First-principles data

formula & system & method & result \\
\hline
gas-phase ligand-exchange TS for Ta(CH$_{3}$)$_{3}$Cl$_{2}$ + Ga(CH$_{3}$)$_{3}$ → Ta(CH$_{3}$)$_{4}$Cl + Ga(CH$_{3}$)$_{2}$Cl & singlet PES, step 1/2 & ωB97X-D3(BJ) & Ga-Cl distance (bond that the reaction forms) 2.65 Å; Ga-Cl Mayer bond order (bond that the reaction forms) 0.20 \\
gas-phase ligand-exchange TS for WO$_{2}$Cl$_{2}$ + Ga(CH$_{3}$)$_{3}$ → WO$_{2}$(CH$_{3}$)Cl + Ga(CH$_{3}$)$_{2}$Cl & via the spin-singlet route & ωB97X-D3(BJ) & Ga-Cl distance (forming bond) 3.78 Å; Ga-Cl Mayer bond order (forming bond) 0.00 \\
gaseous GaCl2(hmds) & name: (bis(trimethylsilyl)amido)dichlorogallium & ωB97X-D3(BJ) & Ga-Cl distance (center to ligand) 2.131 Å; Ga-N distance 1.813 Å; Cl-Ga-Cl angle 115 degrees; smallest Cl-Ga-N angle 122 degrees; largest Cl-Ga-N angle 123 degrees \\